In2AlP3 (space group Cc), (010) surface plane, 18.2 Å thick film / PBEsol / IP: 5.39 eV
Pb4TeSSe2 (space group P4mm), (110) surface plane, 9.2 Å thick film / PBEsol / IP: 4.39 eV
WMoSe4 (space group Pmma), sheet, 2 layers / LDA / IP: 5.31 eV
GaSe, isolated sheet / r²SCAN / IP: 6.10 eV
LiZnN, (110) surface slab, ~10 Å thick, outermost Li replaced by In / PBE / IP: 4.11 eV
CrOCl, sheet / LDA / IP: 5.49 eV
orthorhombic tridymite (SiO2) (space group C2221), (110) surface plane, 4.4 Å thick film / revPBE / IP: 7.94 eV; vs lab value: SiO2 (amorphous): ionisation energy 9.4 eV
Al6P2As3Sb (space group Cm), (010) surface plane, 12.1 Å thick film / HSE06@PBE / IP: 5.61 eV
Mg3ZnCd2Te6 (space group Cm), (010) surface plane, 20.4 Å thick film / HSE06@PBE / IP: 5.91 eV
RbAsF6 (space group R-3), (11-20) surface, 7.6 Å film / PBEsol / IP: 9.47 eV
Ga2AlAsSb2 (space group Imm2), (100) surface plane, 8.6 Å thick film / PBEsol+D3(BJ) / IP: 4.69 eV
beta-LiGaO2, (100) surface plane, 8.1 Å thick film / LDA / IP: 6.07 eV